r2SCAN gives an O atom (bonded to 2 In, 1 Ga and 1 Zn; 2.90 Å from the defect) at an O vacancy (charge 0; the missing O was bonded to 2 In and 1 Ga; nearest metals Ga at 1.7 Å, In at 1.9 Å, In at 2.7 Å, In at 3.5 Å and In at 3.6 Å) in amorphous-phase InGaZnO4 (remark: such values missed their lab check; a learned potential made the glass) a ¹⁷O QCC (C_Q) of 2.97 MHz and an electric-field-gradient (EFG) asymmetry η of 0.23.